Simulation summary

compound & space group & method & result \\
\hline
RbNa2PuBr6 & R3 & r2SCAN+rVV10 & shortest Pu–Br distance 2.88 Å; shortest Na–Br distance 2.89 Å; shortest Rb–Br distance 3.30 Å \\
Ti3Fe2Ga & P4/mmm & r2SCAN & log-log slope of magnetic moment versus volume 2.82; bulk modulus 129 GPa \\
Sm3Ru2Ge2 & Pbcm & r2SCAN & C44 50.8 GPa; C55 56.0 GPa; C66 37.0 GPa \\
Sr2YAu4Ga3 & P-4m2 & r2SCAN & formation enthalpy -0.68 eV atom⁻¹ \\